{"formula": "monoclinic AuP2", "sg": "#14", "xc": "DFT-r2SCAN", "average nearest-neighbor distance at the 5-coordinate Au site [angstrom]": 2.689}